How well do first-principles methods describe Sc4Mn4Si7 (I4/mmm)?

Density: lab: 4.44 g/cm³ (Zr4Co4Ge7 type, X-ray density, X-ray diffraction) | calculated: DFT-r2SCAN 4.41 g/cm³